First-principles data

* monoclinic KFeCl₄ (P2₁/c): MACE-MPA-0 (machine-learned potential) modulus of rigidity (Hill average) 3.95 GPa, Young's modulus E in the Hill approximation 10.46 GPa, Poisson's ratio ν_H in the Hill approximation 0.325, polycrystalline P-wave velocity 2.706 km/s, polycrystalline shear wave velocity 1.378 km/s, Debye temperature from elastic constants 145.5 K
* Al5As3Se3 (Pmm2): r2SCAN modulus of rigidity (Hill average) 30.62 GPa, Young's modulus E in the Hill approximation 76.98 GPa, Poisson's ratio ν_H in the Hill approximation 0.257, polycrystalline P-wave velocity 5.003 km/s, polycrystalline shear wave velocity 2.860 km/s, Debye temperature from elastic constants 327.7 K